When the splitting of surface-bound Si3H8 into surface-bound SiH3SiH2SiH2 and H on the Ni/Si-terminated (111) face of NiSi already carrying 6.9 adsorbed chlorine atoms per square nanometer (supercell area of 1.16 nm²) is calculated with RPBE//rev-vdW-DF2 (remark: it binds differently on the clean surface), the transition-state destabilization relative to the clean surface, both energies referenced to the gas (positive = less stable) is 0.67 eV.
We ran HSE06 on N on O's site next to interstitial H in alpha-quartz GeO2 in P3121 (in its lowest form at each charge) (remark: not checked against measurements) and found that its trap level Et − Ev (+/0) is 1.37 eV, its rate of change with pressure of ET − EV for the (+1/0) level is 20 meV/GPa and its d[EC − ε(+1/0)]/dP is 36 meV/GPa.
We ran DD-RSH-CAM on the point defect Na_Mg in MgZnSe2 in P-4m2 (chemically ordered alloy) (remark: this method missed its lab check) and found that its trap level Et − Ev (+/-) is 0.84 eV and its trap depth Ec − Et (+/-) is 2.91 eV.
We ran r2SCAN ΔSCF on a metal with a share of the trapped electrons at an O vacancy holding one H (charge -1; with two electrons trapped on metals) in amorphous ternary oxide containing indium and gallium in a mole ratio of 1 to 5 (remark: not checked against measurements; a learned potential made the glass; some sites may ionize in a larger cell; some sites aren't minima in HSE06; some sites include a lasting rearrangement of the glass; most sites are probably less stable than at charge +1) and found that its 1σ spread of the Ga 2p core-level binding-energy shift over 42 sites where that atom is Ga is 0.30 eV.
We ran r2SCAN+rVV10 on an unsupported ultrathin film of rutile-phase SnO2 (P42/mnm) consisting of 4 cation planes parallel to (110) (p(2×1), 1 × (3 O → 2 N) per face per 43 Å² cell) (remark: not checked against measurements) and found that its avg. cation Bader charge, cation layer no. 1 from surface, avg. of both faces is 2.34 e and its avg. cation Bader charge, cation layer no. 2 from surface, avg. of both faces is 2.60 e.
We ran PBEsol on HSE06 geometries on the (Ca_Y–Al_Y) defect complex in C-type Y2O3 (charge 0, spin 1/2, on the Y site with 6 O at a mean 2.28 Å and the Y site with 6 O at a mean 2.28 Å, about C1 symmetry, nucleus: Y with 6 O at 2.22 to 2.40 Å, 2.22 Å from the atom with the most spin) (remark: a lower, rearranged state exists) and found that its net spin within the atom's Voronoi cell is -0.012 electrons.
When the etch step *WO + *Cl → WOCl(g) (the W is an adatom, and takes Cl from the terrace) on W(110) with 0.9 Cl/nm² on the terrace (1.13 nm² supercell) is calculated with rev-vdW-DF2//r2SCAN+rVV10 (remark: not checked against measurements; a higher saddle may lie on the way; the open-shell product is less sure; the saddle may be that of another motion), the overall activation barrier including product desorption (maximum energy increase from any state to a subsequent one) is 6.63 eV.
We ran HSE06 on the point defect Os_Si in quartz (SiO2) in P3_221 (charge +2, spin 1, about C2 symmetry, nucleus: O with 1 Si at 1.74 Å and 1 Os at 1.78 Å, 1.78 Å from the atom with the most spin, mean of 2 alike) (remark: the ground state is unsure) and found that its p-orbital spin population in the atom's PAW sphere is 0.183 electrons.
We ran LAK on r2SCAN geometries on a Ga atom (bonded to 5 O; 3.57 Å from the defect) at an O vacancy (charge +2; the missing O was bonded to 3 Ga; nearest metals Ga at 1.6 Å, Ga at 2.5 Å, Ga at 2.7 Å, Ga at 3.2 Å and Ga at 3.3 Å) in amorphous Ga2O3 (remark: such values missed their lab check; a learned potential made the glass) and found that its ⁷¹Ga C_Q is 24.6 MHz.
We ran r2SCAN+rVV10 on NH2 on clean Au(111) (0.86 intact molecules per nm²) (remark: the real surface's reconstruction is left out) and found that its surface preparation energy (distortion to the adsorption geometry) is 0.30 eV, its ΔE_def of the adsorbate is 0.03 eV, its interaction energy of adsorbate and substrate frozen in their adsorbed geometries is -2.08 eV, its non-local dispersion part of the adsorption energy is -0.18 eV, its adsorption-induced change in zero-point energy is 0.19 eV and its highest adsorbate harmonic frequency is 3563 cm^-1.
When an individual Nb adatom on a bare (-111)-oriented monoclinic HfO2 substrate (unreacted with the surface) is calculated with r2SCAN+rVV10 (remark: this method missed its lab check; rests on an intact structure that is metastable against reacting with the surface), the binding energy relative to the free atom (positive = bound) is 2.75 eV.
When a single In_ad on TiN(111) + 1 ML F (adlayer at the next N lattice positions) is calculated with rev-vdW-DF2 (remark: the same calculation in r2SCAN+rVV10 missed its lab check on barriers; an idealized termination), the Ed (hopping, easiest direction) is 0.056 eV.
When the ligand transfer F* + BBr3 → Br* + BFBr2, which hands Br to a top Sc atom (originally bonded to 5 F) on fivefold site of ScF3(100) (1.62 nm² supercell) is calculated with HSE06-D3(BJ)//r2SCAN+rVV10 (remark: r2SCAN+rVV10 missed its lab check on barriers; a higher saddle may lie on the way; a lower path may exist; the saddle covers only a later part of the step), the activation energy from the adsorbed state is 0.33 eV and the transition-state energy relative to the separated reactants is -1.14 eV.
When the point defect Au_Ge in α-GeSe is calculated with r2SCAN+rVV10 with HSE06 band edges (remark: a further charge may be stable; this method missed its lab check), the maximum stable charge state, q_max is 0.00 e.
We ran PBE0-D3(BJ)//ωB97X-D3(BJ) on the gas-phase proton-transfer reaction Mo(OH)3F3 + H2O → Mo(OH)4F2 + HF (remark: the same calculation in ωB97M-V missed its lab check on activation energies) and found that its enthalpy barrier at 298 K with respect to the free reactants on the singlet potential energy surface is 40.5 kJ mol⁻¹.
We ran optB88-vdW//rev-vdW-DF2 on the reaction HCOOH* → COOH* + H* on Ir(111) precovered with 1.9 (Cp) per nm² (1.61 nm² cell) (remark: not checked against measurements; the layer has a lower arrangement that the search missed) and found that its ΔEr (each adsorbed species calculated separately) is -0.82 eV.
When a surface Ta atom (bonded to 10 Ta, and to Cl of the adsorbate; level with the adsorbate-free surface's top heavy atom; one of 4 alike) beside the adsorbed product of the step BCl3 → BCl2* + Cl* on clean Ta(110) surface (at a coverage of 0.81/nm²) is calculated with RPBE ΔSCF on r2SCAN+rVV10 geometries (remark: its lab check passed, but had no case like this; the product may have lower forms), the Ta 4f7/2 binding energy (referenced to the Fermi level, calibrated to one measured line) is 22.00 eV and the EB(Ta 4f7/2) − EB(substrate Ta 4f7/2) is 0.43 eV.
We ran transition-state theory on r2SCAN+rVV10 on a single W adatom on bare NiAl(110) (remark: this method missed its lab check on barriers) and found that its site-to-site jump frequency per path along the easiest direction at 25 °C is 2.9e-05 s⁻¹, its site-to-site jump frequency per path along the easiest direction at 100 °C is 0.082 s⁻¹, its site-to-site jump frequency per path along the easiest direction at 250 °C is 710 s⁻¹ and its site-to-site jump frequency per path along the easiest direction at 400 °C is 110000 s⁻¹.
We ran r2SCAN on the (V_As–Sn_In) defect complex in CuAu-I ordered InGaAs2 (alternating In and Ga (001) planes (real alloy largely random), charge state 0) (remark: such values missed their lab check, which had only other elements; one k-point can split like atoms by about 0.3 eV) and found that its initial-state In 3d core-level shift ΔEB with respect to the perfect crystal for the atom at 2.4 Å from the defect centre is 0.41 eV, its initial-state Ga 2p core-level shift ΔEB with respect to the perfect crystal for the atom at 3.0 Å from the defect centre is -0.06 eV, its initial-state Ga 2p core-level shift ΔEB with respect to the perfect crystal for the atom at 3.6 Å from the defect centre is 0.52 eV, its initial-state Ga 2p core-level shift ΔEB with respect to the perfect crystal for the atom at 4.3 Å from the defect centre is -0.08 eV, its initial-state In 3d core-level shift ΔEB with respect to the perfect crystal for the atom at 4.4 Å from the defect centre is 0.06 eV and its initial-state Ga 2p core-level shift ΔEB with respect to the perfect crystal for the atom at 4.4 Å from the defect centre is -0.10 eV.
We ran HSE06 on r2SCAN geometries on an O atom (bonded to 4 In; to 5 In without the defect; 2.81 Å from the defect) at an O vacancy (charge +2; the missing O was bonded to 3 In and 2 Zn; nearest metals In at 2.3 Å, Zn at 2.5 Å, In at 2.5 Å, Zn at 2.5 Å and In at 2.6 Å) in a-In–Ga–Zn–O with cation ratio In:Ga:Zn = 4:1:1 (remark: such values missed their lab check; a learned potential made the glass; includes a lasting rearrangement of the glass) and found that its C_Q(¹⁷O) is 1.81 MHz.
We ran r2SCAN with half a core hole on an O atom (neighbours Zn at 1.90 Å (which has 4 O), Zn at 1.94 Å (4 O), Zn at 1.98 Å (4 O), Zn at 1.98 Å (4 O)) in amorphous ternary oxide containing indium and zinc in a mole ratio of 1 to 2 (defect-free quenched configuration #5, spectral broadening 1 eV, measured ZnO peak used as the energy calibration standard) (remark: not checked against measurements; a learned potential made the glass) and found that its O K-edge XANES peak cross-section (only peak) is 1.45 Mb.
We ran r2SCAN+rVV10 on the reaction Si-O + H2 → Si-H + H-O of one molecule with one Si-O bond in amorphous La2Si2O7 (at one 1.59 Å bond picked for a low transition state, with the attacked Si bonded to 4 O, and the leaving O to 1 Si and 2 La at angles of 94° and 114° to the bond, with the molecule beside it, before it reacts) (remark: a learned potential made the glass) and found that its Bader charge on Si at the site of attack is 3.21 e, its net atomic charge of the leaving O from Bader analysis is -1.55 e, its q_Bader(attacking H of the molecule) is -0.04 e and its AIM charge on the hydrogen atom being transferred is 0.03 e.
When Be-doped InAlP2 (P-4m2, 3.12% of Al sites substituted, 3.4×10²⁰ cm⁻³) (ordered alloy phase, periodic dopants in the neutral charge state, undoped r2SCAN lattice vectors, spin-orbit effects omitted) is calculated with r2SCAN (remark: not checked against measurements), the free-hole-to-acceptor ratio p/NA is 1.
When the gas-phase reaction Zr(OtBu)4 + H2O → Zr(OH)(OtBu)3 + tBuOH is calculated with PBE0-D3(BJ) (remark: not checked against measurements), the reaction entropy at 298 K and 1 bar is 32 J/(mol K).
When Mg on Si's site next to Ti on Si's site in 4H-SiC in P63mc (4H polytype, charge -2, C1 symmetry, local vibrational mode: the highest of 5, mostly of atoms other than the defect's Mg) is calculated with r2SCAN (remark: may lie within the host's longitudinal optical band), the fraction of the mode's kinetic energy on a C atom 2.07 Å from the defect's Mg atom is 0.37, the fraction of the mode's kinetic energy on a C atom 2.08 Å from the defect's Mg atom (larger fraction of 2 such atoms) is 0.15, the mode KE fraction on one C at 2.08 Å from defect Mg (lower of 2 values) is 0.05 and the fraction of the mode's kinetic energy on a C atom 2.09 Å from the defect's Mg atom is 0.03.
We ran transition-state theory with Eckart tunneling on r2SCAN-D4//ωB97X-D3(BJ) on the gas-phase silylation Pt(MeCp)(CH3)3 + SiHCl3 → Pt(SiCl3)(MeCp)(CH3)2 + CH4 (remark: not checked against measurements; part of the path wasn't followed, so the barrier may be higher) and found that its log10 of the high-pressure-limit rate constant (cm³ molecule⁻¹ s⁻¹) at 100 °C is -29.8, its log10 of the high-pressure-limit rate constant (cm³ molecule⁻¹ s⁻¹) at 200 °C is -26.8, its log10 of the high-pressure-limit rate constant (cm³ molecule⁻¹ s⁻¹) at 300 °C is -24.8 and its log10 of the high-pressure-limit rate constant (cm³ molecule⁻¹ s⁻¹) at 400 °C is -23.3.
When the oxidation of the Ge–Si bond in GeH2(OH)-SiH3 (a cluster model of SiGe) by aqueous H2O2 in the presence of HCl (extra explicit H2O: 3, etchant: 1 M and preassociated, oxidation: multistep) is calculated with PBE0-D3(BJ)/SMD//B3LYP-D4 (remark: this method missed its lab check; in ωB97M-V/SMD it lies below a neighboring minimum, so is no barrier from that side), the ΔG‡(TS1) vs. separated reactants (Si–O formation + H transfer, 25 °C) is 58.7 kJ mol⁻¹.
When WZ AlN(0001) between (0001)-oriented ruthenium plates with no voltage across them (8 cation planes thick, hcp Ru strained to fit the film, abrupt single-domain model, with 2/3 N added for each outermost cation at its top interface, polarized away from the top interface, planes counted from the interface that the polarization points away from) is calculated with r2SCAN+rVV10 (remark: not checked against measurements), the average cation Bader charge in cation layer 7 is 2.39 e and the average cation Bader charge in cation layer 8 is 2.27 e.
We ran r2SCAN on wurtzite Al0.75Sc0.25N co-doped with Mg (4.17% of cation sites) and Hf (4.17% of cation sites) (zero stress, single Al32Sc12Hf2Mg2N48 SQS, homogeneous polarization switching via the nonpolar h-BN-like phase) (remark: not checked against measurements) and found that its energy barrier for polarization reversal is 96.4 meV per formula unit, its energy difference between the reversed and initial states at fixed dopant positions is 11.5 meV per formula unit and its spontaneous polarization Ps (half the switched charge along c) is 112.3 μC/cm².
We ran r2SCAN+rVV10//rev-vdW-DF2 on Si3H8* → SiH3SiH2SiH2* + H* on Br-precovered, Si-terminated tetragonal MoSi2(112) (6.5 Br/nm²) (supercell area of 1.24 nm²) (remark: the same calculation in rev-vdW-DF2 missed its lab check on clean surfaces' barriers; the surface itself rearranges; the layer has a lower arrangement that the search missed; the layer rearranges into a higher form than its reference, and a lower one may exist) and found that its energy barrier for the surface reaction from the adsorbed initial state is 1.07 eV.
We ran PBEsol on HSE06 geometries on the (In_Zn–Cu_Zn) defect complex in ZnO (charge +1, spin 1/2, about C1 symmetry, nucleus: Cu with 4 O at 1.91 to 2.14 Å, part of the defect and with the most spin) (remark: transition-metal guests' couplings missed their lab check; much of the isotropic part may be the PAW potential's error; the orbital term is left out, and may be large) and found that its isotropic ⁶³Cu HFCC is -141 MHz.
When NH3-promoted hydrolytic cleavage of the Si–N bond of Si(OSiH3)3-NHSiH3 (a cluster representing silicon oxynitride) in water (associative pathway, 3 additional explicit waters, etchant concentration 1 mol/L) is calculated with r2SCAN-D4/SMD//B3LYP-D4 (remark: this method missed its lab check; the change with temperature is unreliable; ωB97M-V's Si-N barriers are far below those from measured etch rates), the log10 of the reaction rate per bond in 1/s from the Eyring equation at 80 °C with 1 M etchant is 3.7.